[r2SCAN] titanium silicide (TiSi2) (space group #63), rearranged defect that replaces one Ti with B: B offset from the closest perfect-lattice Si site = 0.45 Å